First-principles data

Q: What does r²SCAN give for Hf6SnBi2 intermetallic [P-62m, hexagonal] (-3% [0001] uniaxial strain)?
A: The N(E) within ~0.2 eV of E_F is 0.510 states/eV per atom, the strain energy is 7.836 meV/atom and the uniaxial stress σ (positive in tension) is -3.386 GPa.

Q: What does r²SCAN give for scandium nickel silicide (Sc3Ni2Si4) [C2/m, monoclinic]?
A: The formation energy from the elements is -0.85 eV per atom.